Calculated properties

[N12] NiPt4RuSi4 [Amm2], +1% uniaxial strain along [100]: calculated VBM–CBM gap = 0.00 eV